Ba-doped m-Hf0.25Zr0.75O2 (P21/c), 3.12 cat% Ba, with 1.56% compensating O vacancies, stress-free, one quasi-random Zr24Hf7BaO63 cell by r2SCAN+rVV10 => Z*(Ba), mean 2.90 e, Z*(Zr), mean 5.25 e, Z*(Hf), mean 5.22 e, Z*(O), mean -2.63 e